First-principles data

compound	symmetry	system	functional	remark	result
ScGa2AlN4	P-42m	-	mBJ	-	theoretical maximum bandgap in the neighbourhood of the Fermi energy 3.765 eV; theoretical electronic gap between occupied and empty levels 3.765 eV
monoclinic GeP	-	two-dimensional crystal, 2 layers	rev-vdW-DF2	-	ionisation energy 5.21 eV
tetragonal Si1 Ta2	I4/mcm, #140	Ni_Si, 1 in 8	r2SCAN+rVV10	-	substitution energy 0.40 eV
PdPtGeSi	Pm	-	PBEsol	-	theoretical band gap E_g 0.00 eV
tetragonal Br2 Cs2 I4 Sn1(101) slab	I4/mmm, #139	6.8 Å film	vdW-DF2	-	ionisation energy 5.67 eV
cubic Ru1 Sb1 Ta1	F-43m, #216	neutral Ru_Sb, 24-atom cell	HSE06	-	total magnetization of the cell 1 μ_B; largest atomic spin magnetic moment 0.785 μ_B
orthorhombic Cd1 Cl1 S2 Sb1	Pnma, #62	-	PBEsol	doubtful: it includes the strain energy of another functional's geometry	E_f -0.62 eV atom⁻¹
Bi2 Se3	-	neutral V_Bi in a sheet, 35-atom cell	PBE	doubtful	workfunction 5.96 eV
Mo1 Ta1	-	(010) thin film, about 14 Å thick ({110} on the underlying cubic axes), with Nb for the outermost Ta	BLYP	-	workfunction 4.17 eV
tetragonal Fe1 Ge2 La1 Mn1	I-4m2, #119	-	PBE	-	atomic volume 18.0 Å3/atom
SnGeS2Se2	C2/m	neutral Sn vacancy, 36-atom cell, from the pure elements	r2SCAN+D3(BJ)	doubtful: the cell, or its vacuum, may be too small for this result	formation energy E_f 3.78 eV
trigonal Al1 As3 Ga2(11-20) slab	P3m1, #156	10.2 Å film	LDA	-	electron affinity (EA) 4.34 eV
hexagonal Mo1 Se1 Te1	P63mc, #186	-	PBE	-	theoretical min. direct gap 1.301 eV
rhombohedral Li4 S1 Se1(11-20) slab	R-3m, #166	6.2 Å film	PBE	-	electron affinity (EA) 2.27 eV
β-Si3N4	-	In_Si, 1 in 12	PBEsol	-	substitution energy 5.93 eV
L12-ordered Fe3Pt(111) slab	-	8.5 Å film	WC	-	D(E) averaged from about 0.2 eV below to about 0.2 eV above E_F 1.237 states/eV per atom; spin polarization ratio near the Fermi energy -53.93 %; largest atomic spin magnetic moment 2.786 μ_B